DFT-r2SCAN predicts that V3Mn (space group R-3m, #166) has an absorptive part of the interband relative permittivity at 0.5 eV of 76, an absorptive part of the interband relative permittivity at 0.75 eV of 50, an absorptive part of the interband relative permittivity at 1 eV of 60, an absorptive part of the interband relative permittivity at 1.25 eV of 53, an absorptive part of the interband relative permittivity at 1.5 eV of 40 and an absorptive part of the interband relative permittivity at 2 eV of 33. r2SCAN+rVV10 predicts that Y2Sb2O (space group C2/m, #12) has an absorptive part of the interband relative permittivity at 3 eV of 11 and an absorptive part of the interband relative permittivity at 5 eV of 8.3. DFT-r2SCAN predicts that spinel CuHf2S4 has an absorptive part of the interband relative permittivity at 3 eV of 5.6 and an absorptive part of the interband relative permittivity at 5 eV of 6.0. DFT-r2SCAN gives La4NiZn3 (space group P4/mmm, #123) an absorptive part of the interband relative permittivity at 3 eV of 9.2 and an absorptive part of the interband relative permittivity at 5 eV of 6.8. DFT-r2SCAN gives ScNbRu2 (space group Pmma) an absorptive part of the interband relative permittivity at 0.5 eV of 31, an absorptive part of the interband relative permittivity at 0.75 eV of 33, an absorptive part of the interband relative permittivity at 1 eV of 29, an absorptive part of the interband relative permittivity at 1.25 eV of 27, an absorptive part of the interband relative permittivity at 1.5 eV of 27 and an absorptive part of the interband relative permittivity at 2 eV of 33. DFT-r2SCAN predicts that Zr6BP2 (space group P-62m, #189) has an absorptive part of the interband relative permittivity at 0.5 eV of 37, an absorptive part of the interband relative permittivity at 0.75 eV of 31, an absorptive part of the interband relative permittivity at 1 eV of 29, an absorptive part of the interband relative permittivity at 1.25 eV of 33, an absorptive part of the interband relative permittivity at 1.5 eV of 33 and an absorptive part of the interband relative permittivity at 2 eV of 27. DFT-r2SCAN predicts that Sc5Ru4Sn (space group P4/mmm, #123) has an absorptive part of the interband relative permittivity at 3 eV of 17 and an absorptive part of the interband relative permittivity at 5 eV of 12. r2SCAN+rVV10 gives BaIr (space group P63/mmc, #194) an absorptive part of the interband relative permittivity at 0.5 eV of 5.3, an absorptive part of the interband relative permittivity at 0.75 eV of 8.6, an absorptive part of the interband relative permittivity at 1 eV of 15, an absorptive part of the interband relative permittivity at 1.25 eV of 15, an absorptive part of the interband relative permittivity at 1.5 eV of 18 and an absorptive part of the interband relative permittivity at 2 eV of 9.7. DFT-r2SCAN predicts that CrCu7 (space group Fm-3m, #225) has an absorptive part of the interband relative permittivity at 0.5 eV of 68, an absorptive part of the interband relative permittivity at 0.75 eV of 50, an absorptive part of the interband relative permittivity at 1 eV of 61, an absorptive part of the interband relative permittivity at 1.25 eV of 33, an absorptive part of the interband relative permittivity at 1.5 eV of 24 and an absorptive part of the interband relative permittivity at 2 eV of 17. DFT-r2SCAN gives In3Ga2Sn3 (space group Immm, #71) an absorptive part of the interband relative permittivity at 0.5 eV of 211, an absorptive part of the interband relative permittivity at 0.75 eV of 95, an absorptive part of the interband relative permittivity at 1 eV of 56, an absorptive part of the interband relative permittivity at 1.25 eV of 43, an absorptive part of the interband relative permittivity at 1.5 eV of 36 and an absorptive part of the interband relative permittivity at 2 eV of 23. DFT-r2SCAN gives Zr2Pd9In (space group P4/mmm, #123) an absorptive part of the interband relative permittivity at 0.5 eV of 23, an absorptive part of the interband relative permittivity at 0.75 eV of 18, an absorptive part of the interband relative permittivity at 1 eV of 17, an absorptive part of the interband relative permittivity at 1.25 eV of 19, an absorptive part of the interband relative permittivity at 1.5 eV of 29 and an absorptive part of the interband relative permittivity at 2 eV of 39. DFT-r2SCAN predicts that VFe2Pd (space group P4/mmm, #123) has an absorptive part of the interband relative permittivity at 3 eV of 17 and an absorptive part of the interband relative permittivity at 5 eV of 6.8.